Calculated properties

| compound | symmetry | case | method | result |
|---|---|---|---|---|
| SiS$_{2}$ | #33 | biaxial ε$_{∥}$ = +1.5%, (001) plane | r2SCAN | lowest optical phonon at the zone centre (negative if imaginary) 91.67 cm⁻¹ |
| Sn$_{2}$Hg$_{2}$ZnS$_{5}$ | #119 | - | MACE-MPA-0 (machine-learned potential) | lowest optical phonon at the zone centre (negative if imaginary) -61.96 cm⁻¹ |
| ordered Cd$_{0.75}$Zn$_{0.25}$S$_{0.75}$Te$_{0.25}$ | #156 | biaxial ε$_{∥}$ = -3%, (0001) plane | PET-OMat-S (machine-learned potential) | lowest optical phonon at the zone centre (negative if imaginary) 23.41 cm⁻¹ |
| ordered Sc$_{0.75}$In$_{0.125}$Ga$_{0.125}$N | #160 | - | r2SCAN | lowest optical phonon at the zone centre (negative if imaginary) 68.65 cm⁻¹; mean lattice thermal conductivity at 300 K 8.554 W/(m K); lattice thermal conductivity across the c axis at 300 K 9.849 W/(m K); mean lattice thermal conductivity at 300 K with a single isotope of each element 8.571 W/(m K) |
| ordered HgSn$_{0.5}$Ge$_{0.5}$P$_{2}$ | #82 | in the Hg$_{2}$SnGeAs$_{4}$ lattice | PBEsol | lowest optical phonon at the zone centre (negative if imaginary) 38.31 cm⁻¹ |
| Sr2PtNi3 | R-3m | on the lattice of Sr2PtPd3 | MACE-MPA-0 (machine-learned potential) | lowest optical phonon at the zone centre (negative if imaginary) 17.19 cm⁻¹ |
| ScRh$_{2}$In | #225 | - | HSE06 | lowest optical phonon at the zone centre (negative if imaginary) 170.9 cm⁻¹ |
| ordered In$_{0.25}$Al$_{0.75}$Sb$_{0.5}$P$_{0.5}$ | #156 | uniaxial [1-100] strain of +1% | r2SCAN | lowest optical phonon at the zone centre (negative if imaginary) 42.38 cm⁻¹ |